First-principles data

PbMg7Ni16O32 in C2 by r2SCAN+U -> magnetic moment per atom 0.32 μB/atom